Computed values

DFT-r2SCAN run on O₄Sc₂Zn [No. 160] finished: calculated widest gap near the Fermi level = 4.079 eV, calculated gap between filled and empty levels = 4.079 eV
DFT-r2SCAN run on Sn3Si5C2Ge6 [P1], neutral Si vacancy (site 1 of 5), 32-atom cell finished: mean outward shift of the defect site's first shell of neighbours = 0.131 Å, largest shift of a host atom = 0.665 Å
DFT-r2SCAN run on Ag₂Mg₃Sr₂ [No. 12] finished: lattice constant a = 11.48 Å, lattice constant b = 4.601 Å, lattice constant c = 8.098 Å
DFT-r2SCAN run on CNb₄O₈Sr₂Ta [No. 5], two widely spaced dopants (remark: doubtful) finished: interaction energy of the pair (negative for attraction) = 0.200 eV
PET-OMat-S (machine-learned potential) run on Co₄MnTe₆ [No. 148] (remark: not the ground state) finished: elastic Debye temperature = 257.6 K
r²SCAN+SOC run on Al₂CMo₃(001) surface [No. 213], 3.4 Å thick layer finished: work function = 4.2 eV
PET-MAD-S 1.6 (machine-learned potential) run on AsLaPt [No. 194], Al-for-As substitution, sublattice concentration 1/12 finished: substitution energy = 0.8 eV
DFT-HSE06 run on Ca6SeTe5 [C2/m], (010) surface, 19.8 Å film finished: ionization energy = 4.9 eV